Cl5 Nb1 Rb2 Se1 (space group No. 107); vdW-DF3-opt1; formation energy -1.7 eV/atom
Mg1 S5 Se1 Zn5 (space group No. 156); r2SCAN; formation energy -1.1 eV/atom
Ga4NAsSb2 (space group P3m1); OFR2 (remark: doubtful: it includes the strain energy of another functional's geometry); formation energy 0.0 eV/atom
Cu1 Ni3 Rh3 (space group No. 8); r2SCAN; formation energy 0.0 eV/atom
Al2 Cu1 Li1 S2 Se2 (space group No. 5); HSE06; formation energy -1.1 eV/atom
Mg8 O16 Si3 Ti1 (space group No. 6); SevenNet-l3i5 (machine-learned potential); formation energy -2.8 eV/atom
Al1 Pt6 Y2 (space group No. 12); LDA (remark: doubtful: it includes the strain energy of another functional's geometry); formation energy -1.0 eV/atom
Al8 As4 Ga1 In1 Sb6 (space group No. 6); AM05 (remark: doubtful: it includes the strain energy of another functional's geometry); formation energy -0.2 eV/atom
Ag1 As1 Ga3 P1 Se2 (space group No. 1); r2SCAN; formation energy -0.5 eV/atom
ordered Cd0.75Hg0.25Te (space group No. 221); LDA; formation energy -0.2 eV/atom
Ti3MnS6 (space group R-3); HSE06 (remark: doubtful: it includes the strain energy of another functional's geometry); formation energy -1.4 eV/atom
Mo1 Ni3 (space group No. 223); GAM; formation energy 0.1 eV/atom
Ni6 Pb1 Ti1 (space group No. 123); HSE06; formation energy -0.1 eV/atom
Co1 Fe1 Pt2 (space group No. 47); rVV10; formation energy -0.1 eV/atom
Co8 Ru1 (space group No. 139); r²SCAN+rVV10; formation energy 0.0 eV/atom
In1 La1 Se4 Tl1 Y1 (space group No. 10); PBEsol; formation energy -1.3 eV/atom
Ba4 Cr1 Cu1 F12 (space group No. 12); r2SCAN; formation energy -3.6 eV/atom
Mn1 O8 Pb1 Sb2 (space group No. 65); rMS-RPBEl (remark: doubtful: it includes the strain energy of another functional's geometry); formation energy -1.2 eV/atom
scheelite-type lanthanum orthoarsenate; r2SCAN; formation energy -2.6 eV/atom [observed: LaAsO4 (P21/c): formation enthalpy -1556.9 kJ/mol (298 K)]
Ag4 Al1 Sc5 (space group No. 123); r²SCAN+SOC; formation energy -0.3 eV/atom
Mo1 Pt2 Te6 (space group No. 12); rev-vdW-DF2; formation energy -0.2 eV/atom
NiPdAu7 (space group P-31m); LDA (remark: doubtful: it includes the strain energy of another functional's geometry); formation energy 0.0 eV/atom
Co5PtPdNi3 (space group Amm2); PBEsol; formation energy 0.0 eV/atom
cadmium silicon diarsenide (CdSiAs2) (space group No. 38); PET-OMat-S (machine-learned potential); formation energy 0.0 eV/atom [observed: CdSiAs2 (I-42d): formation enthalpy -74.5 kJ/mol, or -0.193 eV/atom]
CaInBr3 (space group Pnma); r2SCAN; formation energy -1.8 eV/atom
F5 Hg2 K1 (space group No. 71); r²SCAN+D4 (remark: doubtful: it includes the strain energy of another functional's geometry); formation energy -2.0 eV/atom
S7 Se1 V2 Zr2 (space group No. 8); MACE-MPA-0 (machine-learned potential); formation energy -1.1 eV/atom
Al1 Au1 Se2 (space group No. 122); HSE06; formation energy -0.6 eV/atom
S7 Se1 Sn3 V1 (space group No. 156); rVV10; formation energy -0.5 eV/atom
As1 Cs1 K1 Na1 (space group No. 164); PBEsol; formation energy -0.4 eV/atom
Ga2 La1 Ni4 Y1 (space group No. 187); WC; formation energy -0.5 eV/atom
Ir3 Ni2 Pt1 (space group No. 156); LDA; formation energy 0.1 eV/atom